Computed values

| Crystal | System | Theory | Remark | Result |
|---|---|---|---|---|
| clean GaN(10-10) | reaction C3H8(g) → CH(CH3)2* + H* (dissociative adsorption; CH(CH3)2 goes to the Ga atom and H to the N atom) at two bonded surface atoms (bare Ga and bare N), 1.32 nm² cell | r²SCAN+rVV10 | - | C–Ga distance for the bond formed in the reaction, in the product 1.98 Å; H–N distance for the bond formed in the reaction, in the product 1.02 Å |
| clean TiN(100) surface | ordered monolayer of the thiol C8H18S (R-SH → RS* + ½ H2, R = octyl), 4.48 × 10¹⁴ molecules/cm², 2 per cell | rev-vdW-DF2 | this kind of calculation missed its lab check; such changes were mostly too negative | coating-induced work function change 0.87 eV |